- amorphous Hf2Y2O7 on GaN: dielectric-dependent PBE0 (remark: a learned potential made the glass) computed band-gap energy of the gate insulator 6.18 eV
- amorphous Al2Zn2O5 deposited on GaN: dielectric-dependent PBE0 (remark: a learned potential made the glass) computed band-gap energy of the gate insulator 5.30 eV